Relaxed structures from a DFT study of Ca on Al's site in Al4Sb3As (P-43m)

They can include metastable forms and reference structures, such as a clean host or a free molecule. Learned potentials proposed many of the starting structures, and made any amorphous part.

A periodic cell (Al23As6CaSb18, charge -1), relaxed in r2SCAN+rVV10:
48
Lattice="-6.0351 -6.0351 6.0351 -6.0351 6.0351 6.0351 -6.0351 0 -12.0703" pbc="T T T"
Al -10.555 -1.401 -7.476
Al -7.472 1.534 -7.504
As -6.015 0.062 -6.075
Sb -8.943 -2.869 -6.033
As -12.055 0.012 -6.025
Sb -9.057 3.042 -6.012
Ca -10.785 -4.816 -4.773
Al -7.42 -1.357 -4.589
Al -10.611 1.463 -4.582
Al -4.582 1.474 -4.643
Al -13.495 -1.406 -4.522
Sb -3.068 -0.002 -3.097
Sb -6.041 -2.992 -3.003
Sb -15.089 0.033 -2.961
Sb -9.036 0.031 -3.004
Sb -12.049 3.039 -3.03
Sb -12.044 -2.876 -2.916
Al -4.57 -1.455 -1.458
Al -10.611 -1.359 -1.376
Al -13.499 1.527 -1.411
Al -7.472 1.472 -1.446
Al -10.587 4.593 -1.428
Sb -9.017 -2.971 0.015
As -6.028 -0.015 -0.031
Sb -9.072 2.984 0.03
As -12.076 0.053 0.061
Al -4.567 1.413 1.377
Al -7.491 4.558 1.447
Al -13.497 -1.438 1.504
Al -7.452 -1.431 1.476
Al -10.626 1.454 1.508
Sb -6.031 2.928 2.939
Sb -12.023 -3.028 3.022
Sb -9.042 -0.001 3.045
Sb -2.989 0.041 2.98
Sb -6.011 -2.996 3.058
Sb -14.953 -0.038 3.169
Al -7.557 -4.606 4.503
Al -4.612 4.492 4.5
Al -10.596 -1.454 4.615
Al -7.47 1.448 4.606
Al -13.461 1.46 4.656
As -6.376 5.69 5.691
Sb -9.133 2.932 6.044
Sb -9.006 -3.005 6.056
As -12.055 -0.027 6.082
Al -10.658 1.407 7.539
Al -7.571 4.495 7.456

A periodic cell (Al23As6CaSb18, charge +1, atomic moments summing to 0.9 μB), relaxed in r2SCAN+rVV10:
48
Lattice="-6.0351 -6.0351 6.0351 -6.0351 6.0351 6.0351 -6.0351 0 -12.0703" pbc="T T T"
Al -7.442 1.537 -7.537
Sb -8.7 -2.632 -6.277
As -12.103 0.027 -5.97
As -6.003 0.145 -6.032
Sb -9.054 3.048 -6.048
Ca -10.38 -4.861 -5.145
Al -10.587 1.459 -4.597
Al -13.455 -1.498 -4.492
Al -7.35 -1.273 -4.515
Sb -11.884 -3.098 -3.081
Sb -3.104 -0.002 -3.063
Sb -9.063 0.025 -2.991
Sb -12.051 3.044 -3.044
Sb -15.089 -0.035 -2.938
Al -13.435 1.423 -1.461
Al -10.62 -1.469 -1.45
Al -4.6 -1.453 -1.438
Al -7.496 1.465 -1.434
Al -10.7 4.619 -1.388
Sb -9.004 -2.956 0.034
As -12.036 0 0.019
As -6.046 -0.009 -0.016
Sb -9.07 3.035 0.007
Al -10.598 -4.496 1.437
Al -13.493 -1.442 1.446
Al -4.6 1.422 1.389
Al -1.571 -1.519 1.465
Al -7.448 -1.419 1.496
Al -10.61 1.445 1.473
Al -7.508 4.586 1.473
Sb -9.052 -0.001 3.048
Sb -3.031 0.04 3.033
Sb -6.081 2.921 2.956
Sb -12.071 3.014 3.018
Sb -12.064 -2.99 3.064
Sb -6.043 -3.038 3.072
Sb -14.913 -0.094 3.264
Al -7.582 -4.619 4.55
Al -4.673 4.472 4.518
Al -10.607 -1.437 4.644
Al -4.669 -1.372 4.604
Al -7.506 1.448 4.631
Al -13.424 1.49 4.72
As -6.371 5.724 5.782
Sb -9.028 -3.012 6.075
As -12.044 -0.026 6.125
Sb -9.148 2.949 6.056
Al -10.627 1.404 7.566

A periodic cell (Al23As6CaSb18, charge +3), relaxed in r2SCAN+rVV10:
48
Lattice="-6.0351 -6.0351 6.0351 -6.0351 6.0351 6.0351 -6.0351 0 -12.0703" pbc="T T T"
Sb -9.089 0.018 -8.999
Al -7.447 1.548 -7.549
Sb -8.662 -2.602 -6.369
Sb -9.08 3.058 -6.051
As -6.008 0.205 -6.013
As -12.132 0.03 -5.942
Ca -10.199 -5.015 -5.219
Al -10.593 1.452 -4.594
Al -13.433 -1.554 -4.486
Al -7.36 -1.247 -4.547
Sb -11.835 -3.234 -3.169
Sb -3.133 -0.011 -3.064
Sb -9.084 0.01 -3.007
Sb -12.062 3.07 -3.049
Sb -15.071 -0.067 -2.936
Al -10.629 -1.546 -1.526
Al -13.419 1.382 -1.48
Al -7.52 1.455 -1.453
Al -4.648 -1.437 -1.444
Al -10.767 4.675 -1.383
Sb -8.996 -2.959 0.003
As -11.999 -0.027 -0.031
As -6.079 -0.006 -0.024
Sb -9.061 3.074 -0.018
Al -10.578 -4.458 1.439
Al -13.457 -1.458 1.386
Al -10.615 1.433 1.44
Al -4.642 1.405 1.392
Al -1.583 -1.485 1.458
Al -7.469 -1.417 1.479
Al -7.495 4.621 1.466
Sb -9.06 0 3.037
Sb -6.124 2.913 2.96
Sb -12.099 2.999 2.971
Sb -12.066 -2.974 3.084
Sb -6.069 -3.038 3.059
Sb -14.79 -0.234 3.365
Al -4.689 4.463 4.5
Al -7.583 -4.615 4.558
Al -4.752 -1.402 4.647
Al -7.525 1.438 4.648
Al -10.604 -1.427 4.677
Al -13.374 1.483 4.758
As -6.369 5.732 5.774
Sb -9.17 2.968 6.026
Sb -9.041 -3.045 6.091
As -11.99 -0.005 6.171
Al -10.585 1.429 7.606

A periodic cell (Al23As6CaSb18, charge +3, atomic moments summing to 0.9 μB), relaxed in r2SCAN+rVV10:
48
Lattice="-6.0351 -6.0351 6.0351 -6.0351 6.0351 6.0351 -6.0351 0 -12.0703" pbc="T T T"
Sb -9.053 0.041 -8.996
Al -7.436 1.499 -7.449
Sb -8.503 -2.531 -6.432
As -5.915 0.172 -6.005
Sb -9.07 3.036 -5.99
As -12.105 0.014 -5.942
Ca -10.623 -4.514 -5.594
Al -10.597 1.425 -4.554
Al -13.443 -1.538 -4.505
Al -7.257 -1.244 -4.506
Sb -3.137 -0.046 -3.075
Sb -11.881 -3.138 -3.01
Sb -9.048 -0.018 -2.991
Sb -12.04 3.073 -2.994
Sb -15.096 -0.073 -2.94
Al -13.409 1.328 -1.452
Al -10.558 -1.494 -1.399
Al -4.628 -1.463 -1.42
Al -7.478 1.446 -1.424
Al -10.611 4.714 -1.438
As -12.012 -0.037 0.035
As -6.043 -0.023 0.013
Sb -9.08 3.032 -0.036
Sb -8.944 -2.988 0.059
Al -4.633 1.419 1.423
Al -7.519 4.586 1.442
Al -10.603 -4.412 1.487
Al -1.6 -1.553 1.508
Al -13.564 -1.361 1.474
Al -7.428 -1.424 1.529
Al -10.588 1.445 1.455
Sb -15.194 0.209 2.978
Sb -6.136 2.912 2.975
Sb -12.065 2.978 3.022
Sb -6.027 -3.097 3.118
Sb -12.132 -2.94 3.077
Sb -9.057 -0.023 3.059
Al -4.662 4.436 4.543
Al -7.64 -4.645 4.556
Al -4.684 -1.376 4.632
Al -13.509 1.43 4.627
Al -10.629 -1.447 4.654
Al -7.528 1.421 4.655
As -6.453 5.626 5.746
Sb -9.049 -3.037 6.101
As -12.093 -0.028 6.077
Sb -9.175 2.923 6.061
Al -10.661 1.359 7.544

A periodic cell (Al23As6CaSb18, atomic moments summing to 0.5 μB), relaxed in r2SCAN+rVV10:
48
Lattice="-6.0351 -6.0351 6.0351 -6.0351 6.0351 6.0351 -6.0351 0 -12.0703" pbc="T T T"
Sb -9.05 0.028 -9.035
Al -7.424 1.519 -7.517
Sb -8.606 -2.572 -6.342
As -5.931 0.119 -6.066
As -12.113 0.018 -5.961
Sb -9.024 3.024 -6.028
Ca -10.538 -4.56 -5.219
Al -10.576 1.445 -4.596
Al -13.515 -1.457 -4.461
Al -7.291 -1.26 -4.517
Sb -3.082 -0.026 -3.059
Sb -11.959 -3.005 -3.034
Sb -9.042 0.006 -2.994
Sb -12.015 3.02 -3.021
Sb -6.011 3.005 -2.985
Sb -15.144 -0.007 -2.92
Al -13.416 1.389 -1.451
Al -10.563 4.642 -1.468
Al -10.612 -1.453 -1.417
Al -4.591 -1.473 -1.432
Al -7.474 1.448 -1.426
Sb -8.981 -2.983 0.017
As -6.034 -0.03 0.002
Sb -9.064 3.014 -0.003
As -12.041 -0.023 0.062
Al -10.573 -4.513 1.436
Al -4.599 1.418 1.411
Al -13.52 -1.447 1.53
Al -7.455 -1.44 1.506
Al -10.601 1.449 1.469
Al -7.503 4.553 1.469
Sb -15.055 0.072 3.02
Sb -6.066 2.925 2.984
Sb -12.064 3.002 3.03
Sb -6.057 -3.057 3.105
Sb -9.06 -0.015 3.055
Al -7.59 -4.669 4.583
Al -10.62 -1.464 4.637
Al -4.665 -1.368 4.609
Al -13.498 1.418 4.621
Al -7.511 1.439 4.63
Al -4.665 4.466 4.575
As -6.344 5.717 5.854
Sb -9.03 -3.016 6.088
As -12.086 -0.036 6.085
Sb -9.148 2.932 6.078
Al -10.678 1.396 7.545
Al -7.593 4.47 7.528

A periodic cell (Al23As6CaSb18, charge +2, atomic moments summing to 0.5 μB), relaxed in r2SCAN+rVV10:
48
Lattice="-6.0351 -6.0351 6.0351 -6.0351 6.0351 6.0351 -6.0351 0 -12.0703" pbc="T T T"
Al -7.521 1.616 -7.52
Al -10.621 -1.415 -7.426
As -12.057 0.041 -5.995
As -6.183 0.154 -5.951
Sb -9.112 3.141 -5.998
Sb -9.088 -2.994 -5.949
Ca -10.451 -5.408 -4.571
Al -7.568 -1.39 -4.562
Al -10.615 1.499 -4.572
Al -4.547 1.481 -4.64
Al -13.409 -1.474 -4.527
Sb -11.917 -3.108 -3.073
Sb -3.068 -0.007 -3.075
Sb -12.14 3.068 -3.063
Sb -6.077 -3.005 -3.048
Sb -15.005 -0.002 -2.977
Sb -9.093 0.061 -2.972
Al -10.674 -1.437 -1.464
Al -4.604 -1.437 -1.469
Al -7.424 1.462 -1.506
Al -13.555 1.533 -1.395
Al -10.967 4.687 -1.367
Sb -8.943 3.198 -0.123
Sb -9.04 -2.954 -0.014
As -6.022 0.02 -0.042
As -12.073 0.065 0.003
Al -7.439 -1.408 1.423
Al -1.575 -1.412 1.411
Al -4.564 1.448 1.37
Al -10.644 1.519 1.408
Al -13.425 -1.468 1.472
Al -7.4 4.667 1.483
Sb -8.999 0.097 2.947
Sb -6.036 2.951 2.95
Sb -11.942 -2.999 3.038
Sb -6.007 -2.956 3.021
Sb -3.043 0.063 3.044
Sb -14.695 -0.497 3.698
Al -7.569 -4.494 4.487
Al -4.636 4.577 4.468
Al -10.562 -1.339 4.599
Al -7.442 1.468 4.618
Al -13.349 1.503 4.804
As -6.379 5.826 5.687
Sb -9.023 -2.945 6.038
Sb -9.099 2.994 5.993
As -11.907 0.048 6.172
Al -10.523 1.489 7.603

A periodic cell (Al23As6CaSb18, charge +2, atomic moments summing to 1.4 μB), relaxed in r2SCAN+rVV10:
48
Lattice="-6.0351 -6.0351 6.0351 -6.0351 6.0351 6.0351 -6.0351 0 -12.0703" pbc="T T T"
Sb -9.066 0.054 -9.025
Al -7.414 1.509 -7.519
Sb -8.636 -2.586 -6.298
As -12.091 0.021 -5.955
As -5.971 0.14 -6.005
Sb -9.043 3.037 -6.049
Ca -10.42 -4.82 -5.368
Al -10.57 1.45 -4.588
Al -13.432 -1.512 -4.493
Al -7.316 -1.266 -4.481
Sb -11.85 -3.134 -3.077
Sb -9.05 0.019 -2.976
Sb -3.113 -0.012 -3.041
Sb -12.024 3.044 -3.035
Sb -15.08 -0.042 -2.926
Al -13.409 1.416 -1.462
Al -10.59 -1.478 -1.435
Al -4.608 -1.467 -1.417
Al -7.485 1.462 -1.417
Al -10.671 4.637 -1.392
Sb -8.983 -2.971 0.047
As -12.029 -0.01 0.017
As -6.039 -0.012 0.002
Sb -9.07 3.034 0.007
Al -13.522 -1.405 1.443
Al -4.603 1.429 1.403
Al -10.606 -4.456 1.465
Al -1.592 -1.548 1.509
Al -7.434 -1.421 1.51
Al -10.602 1.441 1.466
Al -7.522 4.602 1.466
Sb -9.053 -0.01 3.047
Sb -6.12 2.914 2.958
Sb -12.057 2.997 3.03
Sb -6.018 -3.055 3.086
Sb -12.099 -2.957 3.074
Sb -15.034 0.031 3.171
Al -4.668 4.453 4.518
Al -7.607 -4.58 4.558
Al -10.616 -1.428 4.643
Al -4.662 -1.366 4.614
Al -7.507 1.424 4.646
Al -13.444 1.47 4.695
As -6.464 5.655 5.732
Sb -9.047 -2.993 6.095
As -12.06 -0.026 6.112
Sb -9.145 2.928 6.061
Al -10.634 1.38 7.56

A periodic cell (Al23As6CaSb18, charge +1, atomic moments summing to 0.9 μB), relaxed in r2SCAN+rVV10 with forces of up to 0.14 eV/Å left:
48
Lattice="-6.0351 -6.0351 6.0351 -6.0351 6.0351 6.0351 -6.0351 0 -12.0703" pbc="T T T"
Al -7.517 1.376 -7.43
Sb -8.678 -2.711 -6.314
As -5.934 0.058 -6.063
Sb -9.048 3.027 -6.003
Ca -10.976 -4.226 -5.035
Al -7.32 -1.342 -4.555
Al -10.605 1.417 -4.597
Sb -3.108 -0.053 -3.12
Sb -9.045 -0.029 -3.032
Sb -12.022 3.016 -3.038
Sb -6.06 3.033 -3.012
Sb -12.263 -2.767 -2.705
Al -13.418 1.358 -1.485
Al -7.473 1.424 -1.455
Al -10.556 4.654 -1.524
Al -4.588 -1.476 -1.449
Al -10.553 -1.363 -1.307
Sb -9.057 3.014 -0.058
Sb -8.975 -3.025 0.007
As -6.029 -0.038 -0.023
As -12.05 0.035 0.099
Al -10.622 -4.502 1.421
Al -4.598 1.417 1.38
Al -7.498 4.553 1.41
Al -7.441 -1.456 1.471
Al -13.568 -1.382 1.515
Al -10.591 1.5 1.47
Sb -15.202 0.191 2.895
Sb -6.064 2.929 2.941
Sb -9.05 -0.024 3.01
Sb -3.011 -0.019 2.973
Sb -12.075 2.994 3.044
Sb -6.048 -3.093 3.055
Al -7.567 -4.733 4.501
Al -4.627 4.459 4.529
Al -10.614 -1.469 4.59
Al -4.632 -1.429 4.552
Al -13.535 1.38 4.56
Al -7.493 1.42 4.579
As -6.256 5.741 5.825
Sb -9.008 -3.071 6.005
As -12.088 -0.046 6.022
As -6.034 -0.007 6.035
Sb -9.117 2.921 6.027
Al -7.502 -1.435 7.454
Al -10.672 1.387 7.47
Al -7.544 4.459 7.454
Sb -9.085 -0.03 9.08

A periodic cell (Al23As6CaSb18, charge +1, atomic moments summing to 0.9 μB), relaxed in r2SCAN+rVV10 with forces of up to 0.17 eV/Å left:
48
Lattice="-6.0351 -6.0351 6.0351 -6.0351 6.0351 6.0351 -6.0351 0 -12.0703" pbc="T T T"
Sb -9.007 -0.077 -9.093
Al -10.553 -1.56 -7.404
Al -7.606 1.506 -7.426
As -12.009 0.025 -6.092
As -6.046 0.004 -6.143
Sb -9.131 3.097 -6.007
Sb -9.249 -3.248 -5.76
Al -7.533 -1.515 -4.716
Al -4.596 1.442 -4.686
Al -10.653 1.467 -4.559
Ca -11.687 -5.493 -3.685
Sb -6.01 -2.954 -3.081
Sb -8.991 0.026 -3.101
Sb -3.034 -0.002 -3.145
Sb -12.133 3.087 -3.056
Sb -15.039 0.033 -3.023
Sb -12.256 -2.657 -2.805
Al -4.562 -1.42 -1.528
Al -7.422 1.444 -1.524
Al -10.543 4.565 -1.473
Al -10.51 -1.298 -1.399
Al -13.581 1.545 -1.363
As -6.001 -0.013 -0.068
Sb -8.994 2.993 -0.055
Sb -9.022 -3.014 -0.04
As -12.012 0.112 -0.017
Al -13.416 -1.426 1.341
Al -7.43 -1.455 1.397
Al -4.556 1.391 1.396
Al -7.454 4.578 1.388
Al -10.579 1.492 1.464
Sb -12.026 -3.006 2.949
Sb -6.004 2.969 2.91
Sb -5.995 -3.013 2.992
Sb -14.827 0.011 3.046
Sb -9.007 -0.022 2.961
Al -7.518 -4.608 4.454
Al -10.577 -1.455 4.543
Al -7.428 1.423 4.504
Al -4.615 4.564 4.459
Al -13.375 1.514 4.62
As -6.183 5.899 5.768
Sb -9.147 2.885 5.891
Sb -9.024 -3.051 5.985
As -12.022 -0.033 6.012
Al -7.601 4.453 7.229
Al -7.493 -1.372 7.347
Al -10.631 1.407 7.471

A periodic cell (Al23As6CaSb18, atomic moments summing to 0.5 μB), relaxed in r2SCAN+rVV10 with forces of up to 0.12 eV/Å left:
48
Lattice="-6.0351 -6.0351 6.0351 -6.0351 6.0351 6.0351 -6.0351 0 -12.0703" pbc="T T T"
Sb -9.017 0.052 -9.013
Al -7.449 1.557 -7.453
Al -10.656 -1.348 -7.438
Sb -8.628 -2.622 -6.253
As -5.943 0.139 -6.047
Sb -9.035 3.071 -5.97
As -12.077 0.047 -5.938
Ca -10.704 -4.487 -5.087
Al -7.284 -1.243 -4.487
Al -10.58 1.485 -4.544
Al -13.498 -1.409 -4.441
Sb -3.066 0.015 -3.059
Sb -6.002 -2.986 -2.965
Sb -9.019 0.048 -2.964
Sb -12.022 3.064 -2.974
Sb -11.999 -2.91 -2.913
Sb -15.127 0.038 -2.923
Al -10.546 4.693 -1.455
Al -10.578 -1.387 -1.36
Al -4.554 -1.43 -1.411
Al -13.409 1.402 -1.417
Al -7.446 1.491 -1.404
Sb -8.969 -2.953 0.047
As -6.006 0.005 0.02
Sb -9.046 3.055 0.011
As -12.008 0.033 0.107
Al -10.579 -4.488 1.447
Al -4.564 1.443 1.428
Al -13.501 -1.394 1.55
Al -7.434 -1.403 1.522
Al -10.573 1.506 1.508
Al -7.479 4.591 1.477
Sb -15.04 0.133 3.022
Sb -6.028 2.96 2.982
Sb -12.027 -2.985 3.065
Sb -6.028 -3.007 3.115
Sb -9.025 0.031 3.079
Al -7.571 -4.626 4.569
Al -13.484 1.463 4.638
Al -7.465 1.478 4.646
Al -4.623 4.498 4.569
Al -10.589 -1.424 4.651
As -6.341 5.725 5.812
Sb -8.994 -2.983 6.101
As -12.063 0.003 6.095
Sb -9.12 2.961 6.091
Al -7.565 4.506 7.529
Al -10.663 1.44 7.553

A periodic cell (Al23As6CaSb18, atomic moments summing to 0.5 μB), relaxed in r2SCAN+rVV10:
48
Lattice="-6.0351 -6.0351 6.0351 -6.0351 6.0351 6.0351 -6.0351 0 -12.0703" pbc="T T T"
Al -10.563 -1.428 -7.485
Al -7.512 1.436 -7.443
Sb -8.807 -2.846 -6.124
As -5.981 0.057 -6.054
As -12.048 -0.014 -6.03
Sb -9.067 3.034 -6
Ca -11.013 -4.449 -4.934
Al -13.511 -1.422 -4.552
Al -7.367 -1.362 -4.569
Al -10.618 1.431 -4.583
Al -4.599 1.52 -4.622
Sb -3.105 -0.024 -3.105
Sb -6.034 -3.007 -2.987
Sb -15.111 0.012 -2.986
Sb -9.04 0 -3.018
Sb -12.045 3.024 -3.036
Sb -12.175 -2.806 -2.737
Al -7.475 1.45 -1.451
Al -10.586 4.636 -1.486
Al -4.577 -1.466 -1.441
Al -13.458 1.434 -1.449
Al -10.563 -1.352 -1.313
Sb -8.987 -2.992 0.034
As -6.026 -0.018 -0.025
Sb -9.061 3.019 -0.025
As -12.055 0.054 0.084
Al -4.579 1.423 1.38
Al -7.499 4.565 1.434
Al -13.549 -1.388 1.503
Al -7.438 -1.436 1.487
Al -10.606 1.5 1.487
Sb -6.054 2.927 2.937
Sb -12.075 -2.993 3.03
Sb -9.045 0.002 3.021
Sb -3 0.021 2.968
Sb -15.123 0.121 3.001
Sb -6.019 -3.034 3.067
Al -7.571 -4.667 4.488
Al -4.608 4.468 4.498
Al -10.601 -1.447 4.598
Al -13.514 1.43 4.597
Al -7.475 1.426 4.599
As -6.342 5.677 5.723
Sb -9.005 -3.03 6.029
As -12.087 -0.033 6.041
Sb -9.123 2.923 6.037
Al -10.678 1.404 7.499
Al -7.567 4.473 7.462

A periodic cell (Al23As6CaSb18, charge +2, atomic moments summing to 0.4 μB), relaxed in r2SCAN+rVV10:
48
Lattice="-6.0351 -6.0351 6.0351 -6.0351 6.0351 6.0351 -6.0351 0 -12.0703" pbc="T T T"
Al -7.539 1.382 -7.387
Sb -8.566 -2.674 -6.404
As -5.919 0.094 -6.051
As -12.067 -0.026 -6.019
Sb -9.085 3.044 -5.964
Ca -10.989 -4.159 -5.222
Al -7.275 -1.33 -4.557
Al -10.625 1.391 -4.569
Sb -3.129 -0.069 -3.132
Sb -9.044 -0.051 -3.04
Sb -12.051 3.05 -3.013
Sb -6.07 3.048 -2.999
Sb -12.231 -2.828 -2.7
Al -13.415 1.278 -1.467
Al -7.471 1.417 -1.461
Al -10.553 4.695 -1.52
Al -4.597 -1.47 -1.444
Al -10.53 -1.398 -1.302
Sb -9.05 3.026 -0.08
Sb -8.946 -3.023 0.031
As -6.029 -0.034 -0.016
As -12.018 0.006 0.103
Al -10.617 -4.469 1.439
Al -4.619 1.423 1.394
Al -7.497 4.556 1.405
Al -13.579 -1.361 1.532
Al -7.426 -1.449 1.488
Al -10.569 1.505 1.46
Sb -15.228 0.254 2.871
Sb -9.047 -0.026 3.016
Sb -3.008 0.003 2.988
Sb -6.087 2.93 2.953
Sb -12.062 2.987 3.037
Sb -6.039 -3.107 3.072
Al -7.597 -4.748 4.483
Al -4.628 -1.424 4.546
Al -4.644 4.45 4.54
Al -10.615 -1.468 4.602
Al -13.538 1.388 4.558
Al -7.498 1.41 4.592
As -6.297 5.722 5.807
Sb -9.013 -3.092 6.008
As -12.09 -0.046 6.021
Sb -9.13 2.914 6.022
Al -7.498 -1.472 7.459
Al -10.668 1.378 7.475
Al -7.576 4.471 7.46
Sb -9.082 -0.064 9.083

A periodic cell (Al47As12CaSb36, charge -1), relaxed in r2SCAN+rVV10 with forces of up to 0.10 eV/Å left:
96
Lattice="6.0351 12.0703 6.0351 6.0351 6.0351 -12.0703 -6.0351 12.0703 -6.0351" pbc="T T T"
Sb 0.006 15.108 -15.093
Al 1.491 16.665 -13.51
Sb 3.046 9.041 -12.062
Sb -3.016 15.086 -12.069
Sb 3.022 15.062 -12.063
As 0.006 18.111 -12.085
Sb 3.029 21.135 -12.06
Al 4.599 10.626 -10.574
Al 1.452 13.509 -10.634
Al -1.437 16.668 -10.635
Al 4.587 16.656 -10.636
Al 1.45 19.558 -10.634
Al 4.592 22.702 -10.614
Sb 3.043 6.039 -9.059
Sb 0.003 9.051 -9.053
Sb 2.991 12.073 -9.051
Sb 0.014 15.076 -9.094
Sb 6.02 15.071 -9.057
Sb 3.027 18.107 -9.063
Sb 0.003 21.122 -9.056
Sb 6.047 21.123 -9.051
Sb -3.023 12.074 -9.028
Sb 3.019 24.146 -9.044
Sb 6.018 9.159 -8.932
Al 4.592 7.532 -7.477
Al 1.436 10.633 -7.474
Al 4.574 13.507 -7.48
Al -1.439 13.568 -7.481
Al 1.455 16.638 -7.517
Al 7.471 16.642 -7.494
Al 4.597 19.554 -7.491
Al 1.451 22.692 -7.483
Al 7.499 22.685 -7.473
Al 4.598 25.601 -7.487
Al 7.475 10.672 -7.428
Sb -2.891 15.204 -6.059
As 0.046 18.108 -6.08
Sb 2.979 9.043 -6.025
Sb -3.021 9.074 -6.031
As -0.014 12.077 -6.03
As 5.994 12.071 -5.993
Sb 8.963 14.996 -6.043
Sb 3.017 15.088 -6.034
As 6.04 18.1 -6.038
Sb 3.043 21.135 -6.041
As 6.038 24.136 -6.043
Ca -4.78 13.322 -4.794
Al 1.483 19.524 -4.65
Al 1.439 7.476 -4.588
Al 4.557 10.604 -4.583
Al 1.438 13.524 -4.587
Al 7.424 13.488 -4.557
Al 10.523 16.559 -4.631
Al -1.389 16.71 -4.598
Al 4.591 16.657 -4.587
Al 7.492 19.552 -4.59
Al 4.59 22.712 -4.577
Al -1.439 10.631 -4.545
Sb -0.006 21.03 -3.111
Sb 0.01 3.005 -2.993
Sb -3.015 6.034 -3.017
Sb 3.02 6.04 -3.048
Sb 0.008 9.027 -3.017
Sb 3.009 12.072 -3.011
Sb 0.011 15.101 -3.009
Sb 6.033 15.099 -2.996
Sb -3.014 18.098 -3.015
Sb 3.027 18.111 -3.019
Sb -2.907 12.038 -2.907
Al 1.404 22.593 -1.551
Al 4.592 7.472 -1.464
Al 1.437 10.62 -1.452
Al -1.454 19.55 -1.457
Al 1.496 4.593 -1.442
Al -1.438 7.474 -1.441
Al -1.416 13.525 -1.418
Al 4.582 13.52 -1.442
Al 1.459 16.667 -1.447
Al 7.495 16.676 -1.447
Al 4.585 19.567 -1.441
As 0.004 6.015 0.003
Sb 3.014 9.035 -0.018
As 0.007 12.067 0.005
As 6.035 12.064 0.001
Sb 3.022 15.089 0.009
As 0.004 18.112 0.001
As 6.029 18.102 0
Al 1.447 7.472 1.444
Al 4.58 10.607 1.431
Al 1.423 13.52 1.419
Al 1.45 19.566 1.448
Al 7.482 13.516 1.454
Al 4.6 16.652 1.461
Sb 2.946 12.044 2.943
Al 4.497 13.473 4.494
As 5.693 11.716 5.691

A periodic cell (Al47As12CaSb36, charge +1, atomic moments summing to 1 μB), relaxed in r2SCAN+rVV10:
96
Lattice="6.0351 12.0703 6.0351 6.0351 6.0351 -12.0703 -6.0351 12.0703 -6.0351" pbc="T T T"
Sb 3.03 12.067 -15.07
Sb 0.018 15.096 -15.076
Al 1.491 16.741 -13.592
As 0.036 12.065 -12.056
As 6.046 12.071 -12.053
Sb -2.994 15.072 -12.051
Sb 3.02 15.14 -12.111
Sb 3.063 9.017 -12.049
As 0.039 18.094 -12.049
Sb 3.056 21.125 -12.032
Al 1.472 13.549 -10.664
Al 4.573 10.652 -10.595
Al -1.434 16.655 -10.624
Al 4.598 16.67 -10.635
Al 1.465 19.563 -10.604
Al 4.616 22.703 -10.586
Sb 0.036 15.101 -9.059
Sb 6.025 15.079 -9.056
Sb 3.041 6.021 -9.041
Sb 0.016 9.036 -9.027
Sb -3.011 12.056 -9.024
Sb 2.994 12.116 -9.034
Sb 3.045 18.108 -9.046
Sb 0.03 21.134 -9.031
Sb 6.065 21.122 -9.029
Sb 3.04 24.152 -9.027
Sb 5.898 9.278 -8.746
Al 10.531 19.454 -7.564
Al 1.45 10.618 -7.473
Al -1.371 13.46 -7.499
Al 4.602 13.524 -7.461
Al 7.469 16.646 -7.475
Al 1.485 16.66 -7.474
Al 4.613 19.554 -7.469
Al 1.476 22.704 -7.457
Al 7.52 22.681 -7.456
Al 4.626 25.589 -7.464
Al 4.581 7.431 -7.419
Al 7.539 10.722 -7.339
As 11.82 17.811 -6.275
Sb -2.661 15.369 -6.229
As 0.009 6.026 -6
Sb -3.01 9.063 -6.016
Sb 3.018 9.062 -6.006
As 0.024 12.057 -5.997
Sb 8.993 15.025 -6.04
Sb 3.041 15.098 -6.011
As 6.051 18.103 -6.016
As 0.095 18.166 -6.048
Sb 3.08 21.155 -6.027
As 6.022 12.122 -5.948
Ca -4.951 13.857 -5.028
Al 1.408 7.512 -4.573
Al 4.599 10.621 -4.555
Al 1.472 13.529 -4.574
Al 10.563 16.566 -4.595
Al 4.612 16.666 -4.559
Al 7.499 19.544 -4.565
Al 1.528 19.578 -4.602
Al 4.631 22.708 -4.558
Al -1.517 10.702 -4.543
Al 7.468 13.533 -4.513
Al -1.288 16.774 -4.522
Sb -3.117 12.271 -3.124
Sb -0.008 21.061 -3.075
Sb 0.014 2.978 -2.968
Sb 3.042 6.084 -3.047
Sb -0.035 9.098 -3.019
Sb 3.026 12.073 -2.993
Sb 0.04 15.087 -2.981
Sb 6.044 15.115 -2.959
Sb -3.003 18.109 -3.001
Sb 3.04 18.117 -2.996
Al 1.459 4.634 -1.473
Al -1.48 13.5 -1.481
Al 1.431 22.604 -1.503
Al -1.442 7.495 -1.442
Al 4.614 7.493 -1.436
Al 1.438 10.632 -1.442
Al 4.601 13.518 -1.423
Al 1.484 16.667 -1.42
Al 7.508 16.67 -1.405
Al -1.426 19.552 -1.425
Al 4.601 19.552 -1.41
Sb 3.016 9.041 -0.011
As -0.02 12.083 -0.026
As 6.053 12.069 0.019
Sb 3.041 15.086 0.029
As 0.021 18.101 0.021
Al 4.593 10.611 1.435
Al 1.409 13.528 1.409
Al 1.464 7.487 1.464
Al 7.504 13.512 1.466
Al 4.607 16.647 1.489
Al 1.46 19.56 1.461
Sb 2.934 12.028 2.935
